DFT results

Mn$_{6}$CN$_{2}$ (space group I4$_{1}$/amd)
functional: r²SCAN+rVV10
mean atomic volume: 10.9 Å3/atom

Cu$_{2}$BeO$_{4}$ (space group Fd$\bar{3}$m)
functional: r²SCAN
spin-spiral energy gain over the lowest collinear state: 8.2 meV per magnetic atom
twist rate of the spin spiral: 279 ° per nm
spin-spiral period: 13 Å
departure from collinearity between the closest mutually rotated neighbouring moments in the spiral: 55 °